Simulation summary

[r2SCAN] Ba3PaO6 (space group R-3): O 2p PDOS per atom integrated over occupied states = 5.0, centroid of the occupied O 2p PDOS (E_F = 0) = -1.45 eV
[r2SCAN+rVV10] C4H11AuBIN2 (space group P-1): B 2p PDOS per atom integrated over occupied states = 2.1, VBM-referenced center of mass of the occupied B 2p partial DOS = -4.86 eV, C 2p PDOS per atom integrated over occupied states = 2.9, VBM-referenced center of mass of the occupied C 2p partial DOS = -6.19 eV, I 5p PDOS per atom integrated over occupied states = 5.5, VBM-referenced center of mass of the occupied I 5p partial DOS = -1.78 eV